DFT results

glassy InGaZnO$_4$, In atom (neighbours O at 2.11, 2.17, 2.20, 2.32 and 2.40 Å; H at 1.82 Å; nearest metal Ga at 3.04 Å; 1.82 Å from the defect) at an O vacancy holding one H (charge -1; as H on metal; the missing O was bonded to 2 In and 1 Ga; nearest metals In at 1.9 Å, In at 2.5 Å, Ga at 3.1 Å, Ga at 3.7 Å and Ga at 3.8 Å) by LAK ΔSCF on r²SCAN geometries (remark: not checked against measurements; a learned potential made the glass; it may ionize in a larger cell; metals trap two of the electrons, and in HSE06 such forms are almost never as stable as charge +1; without the cell's charged background, about 0.2 eV higher per unit of positive charge) → In 3d XPS binding energy shift vs. the mean over In atoms in the defect-free film -0.44 eV
bixbyite In2O3 (Ia-3), S on O's site, charge +2, atom: In with 5 O at 2.07 to 2.66 Å and 1 S at 2.37 Å, 2.4 Å from the defect by PBEsol ΔSCF on r²SCAN geometries (remark: such values missed their lab check, which had only other elements) → In 3d binding energy shift with respect to the corresponding site in the pristine bulk 0.97 eV, ΔE$_B$(In 3d) relative to the perfect-crystal In site average 0.98 eV